First-principles data

At the r2SCAN level, a Si vacancy near the interface of SiO2 on the polar faces of 4H-SiC (3.2 Å into the 4H-SiC from interface 1, the Si face, (0001), of 4H-SiC against SiO2, at a site bonded to 4 C) (remark: one site in one model; a metastable level in HSE06; the defect moves or rebonds away from this site; the same calculation in HSE06 missed its lab check) shows a thermodynamic transition level ε(+1/0) relative to the 4H-SiC valence band maximum of 1.60 eV and a thermodynamic transition level ε(0/-1) relative to the 4H-SiC valence band maximum of 0.83 eV.